Simulation summary

monoclinic HfO2 in P21/c, S on O's site next to Sn on Hf's site, charge +1, spin 1/2, on the O site with 3 Hf at a mean 2.08 Å, about C1 symmetry, nucleus: O with 4 Hf at 2.15 to 2.24 Å, 2.84 Å from the atom with the most spin; HSE06 (remark: this charge is never the stable one); isotropic ¹⁷O hyperfine coupling a -11.4 MHz; axial ¹⁷O hyperfine coupling b (A∥ = a + 2b) -6.23 MHz; quadrupole coupling eQVzz/h of ¹⁷O -0.64 MHz; field-gradient asymmetry η 0.36; net spin on the atom (in its Voronoi cell) 0.039 electrons; net s spin on the atom (in its PAW sphere) 0.002 electrons
SiO2(101) (α-cristobalite, single SiOH: 4.9 nm⁻²), Ta atom (bonded to 5 O, and to O of the surface) of intact adsorbed Ta(OMe)5, coverage = 0.61/nm2; HSE06 ΔSCF on r²SCAN+rVV10 geometries (remark: not checked against measurements; less sure for a transition metal in a compound); core-level Ta 4f7/2 binding-energy shift (relative to Ta bonded to 5 O in gaseous Ta(OMe)5) -0.01 eV